Calculated properties

r2SCAN run on 4H-SiC, Ti substituting for Si neighboring a vacancy on the Si sublattice, on the hexagonal site of Si and the quasi-cubic site of Si, net spin 3 μB at charge -1 and 2 μB at charge -2 (remark: the same atoms are lower as another defect; the spin is unsure; such barriers missed their lab check, and real ones can be far lower) finished: classical barrier to electron trapping by the defect in charge state -1, from configuration-coordinate curves = 0.50 eV, Marcus barrier for electron capture in charge state -1 = 0.31 eV, classical hole trapping barrier from configuration-coordinate potential energy curves, defect charge -2 before capture = 2.15 eV, activation barrier for capture of a hole at charge -2, Marcus model = 2.03 eV
HISS run on m-HfO2, In substituting for Hf neighboring Lu substituting for Hf, net spin 1 μB at charge -1 and 0 μB at charge -2, in a metastable form at charge -2 (remark: one charge is never the lowest (negative U); the pair isn't bound at some charges; the host also self-traps holes; from an extrapolated curve; such barriers missed their lab check, and real ones can be far lower) finished: classical hole trapping barrier from configuration-coordinate potential energy curves, defect charge -2 before capture = 0.01 eV
r2SCAN run on monoclinic ZrO2 in P21/c, Pt on Zr's site, net spin 0 μB at charge 0 and 1 μB at charge -1 (remark: one charge is never the lowest (negative U); the host also self-traps holes; such barriers missed their lab check, and real ones can be far lower) finished: classical hole trapping barrier from configuration-coordinate potential energy curves, defect charge -1 before capture = 0.42 eV, activation barrier for capture of a hole at charge -1, Marcus model = 0.43 eV
HSE06 run on corundum (Al2O3), F substituting for O neighboring a vacancy on the O sublattice, net spin 0 μB at charge +1 and 1 μB at charge 0, in a metastable form at charge +1 (remark: such barriers missed their lab check, and real ones can be far lower) finished: classical barrier to electron trapping by the defect in charge state +1, from configuration-coordinate curves = 0.01 eV, Marcus barrier for electron capture in charge state +1 = 0.01 eV
DD-r2SCAN run on beta-Ga2O3 in C2/m, S on O's site, on the O site with 3 Ga neighbours at a mean 1.91 Å, net spin 0 μB at charge +4 and 1 μB at charge +3, in a metastable form at charge +4 (remark: it has rearranged away from the named sites; the same atoms are lower as another defect; a lower electronic state was found; one charge is never the lowest (negative U); one vibration describes it poorly; the host also self-traps holes; such barriers missed their lab check, and real ones can be far lower) finished: classical hole trapping barrier from configuration-coordinate potential energy curves, defect charge +3 before capture = 0.28 eV
DD-r2SCAN run on ZnGaInO4 in P2/m, #10, Al substituting for Zn neighboring a vacancy on the Ga sublattice, with its cations ordered, net spin 1 μB at charge +1 and 0 μB at charge 0 (remark: one charge is never the lowest (negative U); such barriers missed their lab check, and real ones can be far lower) finished: classical barrier to electron trapping by the defect in charge state +1, from configuration-coordinate curves = 0.01 eV, Marcus barrier for electron capture in charge state +1 = 0.02 eV, activation barrier for capture of a hole at charge 0, Marcus model = 0.07 eV
HISS run on HfZrO4 in Pc, Y on Zr's site next to a vacancy of O, on the O site with 1 Hf + 2 Zr neighbours at a mean 2.11 Å, net spin 0 μB at charge -1 and 1 μB at charge -2, in a metastable form at charge -1 (remark: one charge is never the lowest (negative U); the pair isn't bound at some charges; such barriers missed their lab check, and real ones can be far lower) finished: classical barrier to electron trapping by the defect in charge state -1, from configuration-coordinate curves = 0.06 eV, Marcus barrier for electron capture in charge state -1 = 0.06 eV
HSE06 run on β-Si3N4, Tc substituting for Si, net spin 1 μB at charge +2 and 2 μB at charge +1 (remark: such barriers missed their lab check, and real ones can be far lower) finished: classical hole trapping barrier from configuration-coordinate potential energy curves, defect charge +1 before capture = 0.08 eV, activation barrier for capture of a hole at charge +1, Marcus model = 0.08 eV
HISS run on Si, Si interstitial, net spin 1 μB at charge +1 and 0 μB at charge 0, in a metastable form at charge 0 (remark: one charge is never the lowest (negative U); one vibration describes it poorly; from an extrapolated curve; such barriers missed their lab check, and real ones can be far lower) finished: classical barrier to electron trapping by the defect in charge state +1, from configuration-coordinate curves = 0.18 eV, classical hole trapping barrier from configuration-coordinate potential energy curves, defect charge 0 before capture = 0.14 eV